formula; space group; functional; result
Na₃AuO₂; P4₂/mnm, #136; r2SCAN shifted to the HSE06 gap; "refractive index at long wavelengths 1.82; electronic permittivity 3.32; refractive index at 589 nm 1.89; birefringence at long wavelengths 0.096; birefringence at 589 nm 0.111; Abbe number 15"
Bi₂OS₂; Cmc2₁, #36; r2SCAN shifted to the HSE06 gap + spin-orbit coupling; "refractive index at long wavelengths 3.32; electronic permittivity 11.0; refractive index at 589 nm 4.34; birefringence at long wavelengths 0.380; birefringence at 589 nm 0.849; onset of direct absorption at 1 per μm 1.68 eV"